crystal, system, method, remark, result
Si dangling bond (backed by three O) with added H near the interface of SiO2 on Si0.5Ge0.5(001) strained to Si, 3.2 Å into the amorphous SiO2 from interface 2, HSE, one site in one model; a lower structure may be missing; this method missed its lab check, "passivation reaction energy E_r (products minus reactants) using H2 molecules as the reference, with the Fermi level halfway between the Si0.5Ge0.5 band edges -1.97 eV"
Cu_In with added H near the a-HfO2/a-In2O3 interface, 3.2 Å into the amorphous In2O3 from interface 1, HSE, one site in one model; includes a wider rearrangement of the stack; its depth differs with its charge; not checked against measurements, "reaction energy of passivation with H2 as the atomic reservoir, E_F at midgap of amorphous In2O3 (negative if exothermic) -2.54 eV"
C_O with added H near the a-HfO2/a-InGa3Zn2O8 interface, 0.1 Å into the amorphous HfO2 from interface 1, HISS, one site in one model; includes a wider rearrangement of the stack; the passivant doesn't stay bonded at the defect; not checked against measurements, "reaction energy of passivation with H2 as the atomic reservoir, E_F at midgap of amorphous InGa3Zn2O8 (negative if exothermic) -1.36 eV"
Mg on Ga's site with added H near the interface of SiO2 on the polar faces of GaN, "3.5 Å into the GaN from interface 1, the Ga face, (0001), of GaN against SiO2", r²SCAN, one site in one model; not checked against measurements, "passivation reaction energy E_r (products minus reactants) using H2 molecules as the reference, with the Fermi level halfway between the GaN band edges 0.09 eV"
O vacancy decorated with 2 H atoms in the interfacial region of Al2O3 on Ge(001), "0.4 Å into the amorphous Al2O3 from interface 1, the upper (001) face of Ge against Al2O3", r²SCAN, one site in one model; the passivant doesn't stay bonded at the defect; not checked against measurements, "energy change on passivation, with atoms exchanged with H2 molecules and the Fermi level at the centre of the germanium band gap (negative if energy is released) -1.16 eV"
N vacancy with added 2 H near the interface of pseudomorphic Al0.25Ga0.75N on GaN(0001), "1.6 Å into the GaN from interface 1, the Ga face, (0001), of GaN against Al0.25Ga0.75N", HISS, one site in one model; not checked against measurements, "passivation reaction energy E_r (products minus reactants) using H2 molecules as the reference, with the Fermi level halfway between the GaN band edges 0.12 eV"
B on Si's site with added H near the interface of Si3N4 on Si(001), 9.3 Å into the Si from interface 1, HISS, one site in one model; not checked against measurements, "energy change on passivation, with atoms exchanged with H2 molecules and the Fermi level at the centre of the silicon band gap (negative if energy is released) 0.22 eV"
an O vacancy with added H near the interface of amorphous Al2O3 on β-Ga2O3(-201), 0.7 Å into the amorphous Al2O3 from interface 2, HISS, one site in one model; a lower structure may be missing; the passivant doesn't stay bonded at the defect; its depth differs with its charge; not checked against measurements, passivation reaction energy (negative if exothermic) exchanging atoms with H2 molecules (Fermi level at mid-gap of β-Ga2O3) -2.22 eV
O on N's site with added H near the interface of Si3N4 on the polar faces of GaN, "1.4 Å into the GaN from interface 1, the Ga face, (0001), of GaN against Si3N4", r²SCAN, one site in one model; its depth differs with its charge; not checked against measurements, "passivation reaction energy E_r (products minus reactants) using H2 molecules as the reference, with the Fermi level halfway between the GaN band edges -0.38 eV"
N_O with added H near the a-Al2O3/a-InGaZn4O7 interface, 0.3 Å into the amorphous Al2O3 from interface 1, HSE, one site in one model; includes a wider rearrangement of the stack; not checked against measurements, "reaction energy of passivation with H2 as the atomic reservoir, E_F at midgap of amorphous InGaZn4O7 (negative if exothermic) -2.21 eV"
H added to a regular Ge-Ge bond near the nitridated GeO2/Ge(001) interface, 1.1 Å into the Ge from interface 2, r²SCAN, one site in one model; the passivant doesn't stay bonded at the defect; not checked against measurements, "energy change on passivation, with atoms exchanged with H2 molecules and the Fermi level at the centre of the germanium band gap (negative if energy is released) 0.11 eV"
C_O with added H near the a-HfO2/a-InGaZn4O7 interface, 6.2 Å into the amorphous InGaZn4O7 from interface 1, HSE, one site in one model; includes a wider rearrangement of the stack; an unsure charge correction; not checked against measurements, "reaction energy of passivation with H2 as the atomic reservoir, E_F at midgap of amorphous InGaZn4O7 (negative if exothermic) -1.61 eV"
(V_S + H) near the interface of monolayer MoS2 with an overlying amorphous HfO2 film, 1.5 Å into the monolayer MoS2 from interface 1, r2SCAN+rVV10, one site in one model; the passivant doesn't stay bonded at the defect; its depth differs with its charge; not checked against measurements, "reaction energy for passivation exchanging atoms with gas-phase H2, Fermi level at mid-gap of monolayer MoS2, exothermic negative -1.30 eV"
a Ga vacancy with added 3 H near the interface of Al2O3 on GaN(0001), "3.4 Å into the GaN from interface 1, the Ga face, (0001), of GaN against Al2O3", HSE, one site in one model; the defect moves or rebonds away from this site; includes a wider rearrangement of the stack; not checked against measurements, "passivation reaction energy E_r (products minus reactants) using H2 molecules as the reference, with the Fermi level halfway between the GaN band edges -6.42 eV"